Computed values

Cu2GeSnY2 (P3m1, trigonal) / PBEsol / elastic tensor component C33: 127.0 GPa / elastic tensor component C44: 74.04 GPa / Poisson's ratio from the Hill-averaged bulk and shear moduli: 0.235 / aggregate compressional wave velocity VP: 4.961 km s⁻¹ / transverse sound velocity vt of the polycrystalline aggregate: 2.920 km s⁻¹ / Debye temperature from elastic constants: 357.8 K
Ca-Pd compound Ca2Pd (P-62m, hexagonal), (10-10) slab, 6.8-Å-thick slab / PBEsol / IP: 2.76 eV
MgO3Si post-perovskite / r2SCAN0 / calculated largest Eg near the Fermi energy: 8.437 eV / calculated energy separation between the highest filled and lowest empty states: 8.437 eV [experiment: MgO3Si (enstatite, Pbca): band gap 8.8 eV (300 K, normal-incidence specular reflectance)]
Y-Pd-Ga compound Y5Pd4Ga (P4/mmm, tetragonal) / PET-OMat-S (machine-learned potential) (remark: without LO-TO splitting) / highest phonon wavenumber at q = 0 (without LO–TO splitting): 175 cm⁻¹
FInS4Sb2, Ge_Sb center (5-fold site) in a sheet, site fraction 1/8 / HSE06 / calculated largest Eg near the Fermi energy: 1.145 eV / calculated energy separation between the highest filled and lowest empty states: 1.145 eV / total magnetic moment per cell: 1 μB / largest local spin magnetic moment μ_spin: 0.237 μB
As3GaIn4Sb2 (Cm, monoclinic), neutral v_Sb center (next to 1 Ga and 3 In), 30-atom simulation cell / r2SCAN / mean outward displacement of first-shell atoms from the defect site: -0.329 Å / maximum displacement of a host atom from its unrelaxed position: 0.570 Å
(110)-oriented BMg3N3 surface (P4/mmm, tetragonal), 10.9-Å-thick slab / HISS / calculated smallest direct gap: 2.400 eV
PbCdSe2 (P63mc), (10-10) surface, 7.3 Å film / HSE06@PBE / E_vac − E_CBM: 3.65 eV